Computed values

Crystal; Case; Method; Remark; Segregation energy from the energetically most favorable site in bulk molybdenum (negative if exothermic) [eV]
Zn diffusion along the bcc Mo Σ3[11̄0](111) STGB; -; RPBE; the same calculation in r2SCAN missed its lab check; -0.45
N diffusion along the coincidence interface of Mo(110) with N-terminated TiN(111); 14:13 supercell match, relative rotation 0.8°, with the strain (0.2% and -2.7%) applied to TiN; r2SCAN; "this method missed its lab check; an idealized interface"; -1.87
Ti diffusion along the coincidence interface of Mo(110) with β-Si3N4(0001); matched at 15:2 surface cells, rotated by 19.5°, Si3N4 strained by 3.6% and 1.5%; PBEsol; "the same calculation in r2SCAN missed its lab check; an idealized interface"; -0.59
O diffusion along the metastable form of the coincidence interface of Mo(110) with two sheets of graphene; graphene strained by -0.1% and -2.6% to fit a 16:22 surface-cell match at 6.2° rotation; r2SCAN+rVV10; "the same calculation in r2SCAN missed its lab check; an idealized interface; some host atoms leave their sites in the lowest form; the clean interface may be only metastable"; -3.20
interfacial diffusion of Cl at the Mo(110)/TaN(0001) coincidence interface with Ta-terminated WC-type TaN; 15:14 supercell match, relative rotation 0.4°, with the strain (1.4% and -0.7%) applied to TaN; RPBE; "the same calculation in r2SCAN missed its lab check; an idealized interface"; -0.43